Simulation summary

Q: What does r²SCAN+rVV10 give for RbHC4O4Cl6 in C2/c?
A: The NN H–O separation is 1.21 Å, the NN C–O separation is 1.22 Å, the nearest-neighbour C–C distance is 1.57 Å, the NN C–Cl separation is 1.77 Å and the NN Rb–O separation is 2.88 Å.

Task: estimate the r²SCAN+U result for Bi2MgFeO6 in R3.
Answer: per-atom electron population of the occupied Bi(6s) states 1.7, occupied Bi 6s band centre relative to the VBM -8.59 eV, per-atom electron population of the occupied Bi(6p) states 1.3, occupied Bi 6p band centre relative to the VBM -4.02 eV, per-atom electron population of the occupied Fe(3d) states 5.6 and occupied Fe 3d band centre relative to the VBM -5.82 eV

Task: estimate the r²SCAN+U result for KNaNpO3 in P21/m.
Answer: size of the spin moment per neptunium atom with spin-orbit interaction included 2.34 μB and net spin moment μ_S from a spin-orbit calculation 2.86 μB per formula unit

Q: What does DFT (r2SCAN) give for K2TaTe3O12 in R-3m?
A: The optical dielectric constant (real part, 633 nm) is 2.3 and the dielectric loss factor ε″ at 633 nm wavelength is 0.70.

Q: What does DFT (r2SCAN) give for Li2RuCdH6 in Cm?
A: The energy separation between the two highest valence bands is 0.31 eV.

Q: What does r²SCAN with spin–orbit coupling give for BiAlSCl4 in I-4?
A: The spin splitting of the valence band is 0.00 meV and the conduction-band spin splitting is 12 meV.

Q: What does hybrid DFT (HSE06) give for Na2Rh2ZrO6 in C2/m?
A: The computed bandgap energy is 3.52 eV.

Task: estimate the r²SCAN with spin–orbit coupling result for C5H6OS2 in Pna21.
Answer: spin splitting of the valence band 0.00 meV and conduction-band spin splitting 0.00 meV

Task: estimate the DFT (r2SCAN) result for Yb3TaO6 in C2/m.
Answer: net spin moment μ_S from a spin-orbit calculation 0.69 μB per formula unit

Task: estimate the r²SCAN+rVV10 result for LiCuUTe3 in P21/m.
Answer: size of the spin moment per uranium atom with spin-orbit interaction included 2.08 μB

Q: What does DFT (r2SCAN) give for KCu2NbS4 in Ama2?
A: The energy separation between the two highest valence bands is 0.00 eV.

Task: estimate the DFT (r2SCAN) result for ZnAl6 in Cmcm.
Answer: average Bader volume of Zn 21.1 Å3 and average Bader volume of Al 15.7 Å3

Q: What does r²SCAN+rVV10 give for Y2H2Br3Cl in P3m1?
A: The electron density-of-states effective mass is 4.7 m_0, the effective density of states in the conduction band at 300 K is 2.6e+20 per cm³, the ΔE to next CB is 0.03 eV, the valence-band hole effective mass is 1.7 m_0, the m*_DOS,h is 2.3 m_0 and the hole effective density of states (Nv) at 300 K is 8.6e+19 per cm³.

Task: estimate the r²SCAN+rVV10 result for BaBi2S4 in Cmcm.
Answer: bulk elastic modulus 60 GPa

Task: estimate the DFT (r2SCAN) result for Sr2InSbO6 in Fm-3m.
Answer: electron density-of-states effective mass 0.24 m_0, effective density of states in the conduction band at 300 K 3e+18 per cm³, ΔE to next CB 3.55 eV, valence-band hole effective mass 2.0 m_0, m*_DOS,h 5.7 m_0 and hole effective density of states (Nv) at 300 K 3.4e+20 per cm³

Task: estimate the DFT (r2SCAN) result for Mn4AuGeN2 in P-6m2.
Answer: largest local spin moment inside an integration sphere 3.40 μB and energy difference E_non-AM − E_AM between the most stable non-altermagnetic and altermagnetic orders -148 meV per magnetic atom